{"compound": "YNbAsO", "space_group": "P4/nmm", "system": "(100) surface, 9.8 Å film", "method": "r2SCAN", "WF [eV]": 3.75}
{"compound": "delta-MoN", "space_group": "P63mc", "system": "La substituting for Mo (site 1 of 2), 1 in 16", "method": "HSE03", "density of states N(E) averaged over approximately EF ± 0.4 eV [states/eV per atom]": 0.337}